monoclinic Ag2HgGeTeSe3 (space group Cm) by r²SCAN+rVV10 -> atomic volume 27.1 Å3/atom
monoclinic Ge4SeS7 (space group C2/c), (001) slab by r²SCAN+rVV10 -> ionization energy 6.18 eV
Li4Ta4Co4NiGe5 (space group I-4) by r2SCAN -> mass density 9.64 g/cm³, E_compound − E_competing phases 51 meV atom⁻¹, cohesive energy 4.88 eV per atom
NaAlSn5 (space group P1), temperature: 300 by Boltzmann equation in PBEsol -> average lattice thermal conductivity at 300 K from the Boltzmann transport equation (PBEsol) 0.87 W/mK, lattice thermal conductivity along the least conductive direction at 300 K (BTE, PBEsol) 0.75 W/mK, lattice thermal conductivity anisotropy κ_max/κ_min at 300 K (PBEsol, BTE) 1.35, average phonon linewidth-to-frequency ratio at 300 K from the Boltzmann transport equation with PBEsol 7.39 %, ratio of off-diagonal to total phonon thermal conductivity at 300 K in a PBEsol BTE calculation 11.67 %